formula; space group; theory; result
hexagonal LaRh6GeAs3; P-6m2, #187; r2SCAN; "4s orbital population per Ge atom (occupied states) 1.4; occupied Ge 4s band centre relative to E_F -10.00 eV; 4p orbital population per Ge atom (occupied states) 2.7; occupied Ge 4p band centre relative to E_F -4.67 eV; 4s orbital population per As atom (occupied states) 1.5; occupied As 4s band centre relative to E_F -12.20 eV"
rhombohedral Fe12P5; R32, #155; r2SCAN; "logarithmic volume derivative of the magnetic moment 1.18; incompressibility K 175 GPa"
monoclinic Ca3Cu2Sn4; C2/m, #12; r2SCAN; "CIELAB lightness L* 75; CIELAB a* (+ red, − green) 2; colour coordinate b* -4; C* 4"
orthorhombic Ti3O3N2; Cmcm, #63; r2SCAN; "average Bader volume of Ti 7.2 Å³; average Bader volume of O 14.0 Å³; average Bader volume of N 13.9 Å³"
orthorhombic SrPtGa; Pnma, #62; r2SCAN; "average Bader volume of Sr 18.1 Å³; average Bader volume of Pt 29.4 Å³; average Bader volume of Ga 18.1 Å³"
hexagonal LuRu3B2; P6/mmm, #191; r2SCAN; "V_zz(Lu) 16.1 ×10²¹ V/m²; η_Q(Lu) 0.00; size of the Lu NMR quadrupolar coupling C_Q 1358 MHz; maximum lutetium nuclear quadrupole resonance (NQR) frequency 291 MHz; V_zz(Ru) -6.84 ×10²¹ V/m²; η_Q(Ru) 0.73"
tetragonal Mn4Pd5Zn; P4/mmm, #123; r2SCAN; volume per atom 15 Å³ per atom
monoclinic ScMgAg4; C2/m, #12; r2SCAN; worst-axis ρ_0λ 13.5 ×10⁻¹⁶ Ω m²